The reaction O-AlMeCl* + N2O → O-AlCl(OMe)* + N2 (oxidant's insertion; following O-H* + AlMe2Cl → O-AlMeCl* + CH4; the grafted Al is bonded to one O and two OH of the surface) on hydroxylated Al2O3(0001) of the α phase, with 15.3 bridging OH groups per nm² (lateral cell size 1.37 nm²) was studied in r2SCAN+rVV10, where its TS bond length of the new Al-O bond equals 1.97 Å, its TS bond length of the new C-O bond equals 2.19 Å, its saddle-point distance R(Al···C) of the bond broken in the reaction equals 2.20 Å, its saddle-point distance R(O···N) of the bond broken in the reaction equals 1.46 Å and its lower limit on ν_i of the TS imaginary mode equals 746 cm⁻¹.